Computed values

## (0001) surface of β-Si₃N₄ bearing 6.0 NH₂ and 6.0 NH per square nanometer, band of the symmetric N-H stretch of weakly hydrogen-bonded NH2 bonded to Si (4 modes per cell) at the reacting site before the step N-MoF5* + NH3 → N-MoF4(NH2)* + HF (earlier: MoF6 binds at N-H and loses F as HF; one surface proton had also moved), 1.5 nm² cell
r2SCAN+rVV10 results
remark: such values missed their lab check in r2SCAN+rVV10
minimum harmonic wavenumber among the band's modes: 3472 1/cm
upper end of the band's harmonic frequency range: 3538 1/cm
harmonic frequency (E ⊥ surface): 3495 1/cm
band position (harmonic, electric vector parallel to the surface): 3522 1/cm

## aqueous-phase reaction between H₂O and SiH₂(OH)(SiH₂OH) forming SiH₂(OH)₂ and SiH₃(OH), undissociated molecules at 1 mol/L in pure water, no explicit solvent
DLPNO-CCSD(T)/CBS//B3LYP-D4 plus ωB97M-V/SMD solvation results
remark: checked against only a few measurements
Gibbs free energy change for the reaction at 25 °C: -124.3 kJ/mol

## the aqueous cleavage of the Sn-O bond of Sn(OH)3-OSn(OH)3 (a cluster model of SnO2) by acetic acid, 3 further explicit waters, etchant at 1 mol/L, a path on which the metal first binds the new group
r2SCAN-D4/SMD//B3LYP-D4 results
remark: this method missed its lab check; includes the metal's uptake of water; the metal may hold too few waters; forms with a further bridge, which can be much lower, were left out
G_rel of the reactant complex (RC) at 25 °C, with the infinitely separated reactants set to zero: -55.8 kJ/mol
Gibbs energy of activation Δ‡G for TS1 measured from the isolated reactants (formation of the Sn-O bond, 25 °C): -48.7 kJ/mol
G(intermediate) − G(separated reactants) at 25 °C (bond intact, new non-aqua ligand on the metal): -100.7 kJ/mol
Gibbs energy of the second transition state relative to the separated reactants (Sn-O forms and Sn-O breaks, 25 °C): -55.9 kJ/mol
Gibbs free energy of the product complex relative to the separated reactants at 25 °C: -82.9 kJ/mol

## Mo–Bi pair (neutral atoms, isolated), lowest electronic state found, relative to the separate atoms
scalar-relativistic CCSD(T) results
remark: not checked against measurements; lacks spin-orbit coupling, which matters here
pair interaction energy at an interatomic distance of 1.2 Å: 134.4 eV
pair interaction energy at an interatomic distance of 1.3 Å: 90.86 eV
pair interaction energy at an interatomic distance of 1.4 Å: 61.77 eV
pair interaction energy at an interatomic distance of 1.5 Å: 41.94 eV
pair interaction energy at an interatomic distance of 1.6 Å: 27.76 eV
pair interaction energy at an interatomic distance of 1.8 Å: 11.09 eV

## amorphous InGaO_x (In/Ga = 1/1), O atom (of a hydroxyl; neighbours Ga at 1.98 Å (which has 5 O), Ga at 2.04 Å (5 O), In at 2.44 Å (5 O); H at 1.001 Å; 1.0 Å from the defect) at interstitial H (charge -1; as a hydroxyl; nearest metals Ga at 2.4 Å, Ga at 2.5 Å, Ga at 2.5 Å, Ga at 2.8 Å and In at 2.9 Å)
r2SCAN ΔSCF results
remark: a learned potential made the glass; it may ionize in a larger cell; metals trap two of the electrons, and in HSE06 such forms are almost never as stable as charge +1; includes a lasting rearrangement of the glass; without the cell's charged background, about 0.2 eV higher per unit of positive charge
oxygen 1s core-level binding energy minus its mean value in the film without defects: 0.84 eV

## gaseous NbF2
r2SCAN-D4//PBE0-D3(BJ) results
E(BS doublet) − E(quartet): 48.2 kJ/mol

## the reaction RhCp(CO)2* → Rh(cyclo[CCHCHCHCH])(CO)2* + H* on Rh(111) precovered with 1.3 (Cp) per nm², 1.57 nm² cell
rev-vdW-DF2 results
remark: this method missed its lab check on clean surfaces' barriers; it may split as it lands; the barrier may be too high, as the path starts above the reactants' lowest state
intrinsic activation energy of the surface step, from the adsorbed reactant: 0.64 eV

## an isolated pair of neutral Rb and Tc atoms, lowest electronic state found, relative to the separate atoms
scalar-relativistic CCSD(T) results
remark: not checked against measurements
pair interaction energy at an interatomic distance of 1.6 Å: 15.52 eV
pair interaction energy at an interatomic distance of 1.8 Å: 6.656 eV
pair interaction energy at an interatomic distance of 2 Å: 3.102 eV
pair interaction energy at an interatomic distance of 2.2 Å: 1.660 eV

## thermal ALD of Mo on Mo(110) from Mo(CH2CHCH2)4, then O2, then NH3, doses: 10 Pa for 2 s then 100 Pa for 10 s then 100 Pa for 10 s, with 5 s purges
a mean-field microkinetic model on RPBE//rev-vdW-DF2 (worse than guessing on published processes) results
remark: this model missed its lab check; the precursor already loosens a ligand as it lands; the model has no sink for the precursor's carbon, so any that stays limits growth; saturation is unsure, as dense layers rebuild the surface; no growth of Mo, with solid Mo4O11 favoured; that may be false, as this functional puts deposition too far uphill
net GPC (Mo, 100 °C): 0.00 atoms/nm²
net GPC (Mo, 200 °C): 0.00 atoms/nm²
net GPC (Mo, 300 °C): 0.00 atoms/nm²

## gas-phase reaction GaH2(NHMe) → GaH + MeNH2
ωB97M(2)//PBE0-D3(BJ) results
remark: not checked against measurements
reaction enthalpy at 298 K: 120.8 kJ/mol

## amorphous HfO2 with 6.7 OH per nm², etch step HBr(g) → Br (held as an anion, near the surface but with no covalent bond to it) + H (on 1 O) (HBr splitting its H-Br bond, starting over Hf and O), 1.19 nm² cell
HSE06-D3(BJ)//r2SCAN+rVV10 results
remark: not checked against measurements; one patch of a glass that a learned potential made
E_ads before reaction (negative = bound): -0.47 eV
reaction energy referenced to the separated reactants: -1.41 eV

## an O vacancy with added Cl near the interface of amorphous Al2O3 on bixbyite In2O3(001), 5.2 Å into the amorphous Al2O3 from interface 1
r2SCAN meta-GGA results
remark: one site in one model; a nearby site is lower; a lower state of another sort isn't counted; a lower structure may be missing; not checked against measurements
binding energy E_B of Cl (free-atom reference, ε_F = E_VBM of cubic bixbyite In₂O₃, positive for exothermic binding): 2.13 eV
energy cost of removing the bound Cl as a free atom with E_F at mid-gap of bixbyite-phase In₂O₃: 2.97 eV
Cl removal energy referenced to the free atom at E_F = E_v + E_g of bixbyite In₂O₃ (positive if bound): 3.80 eV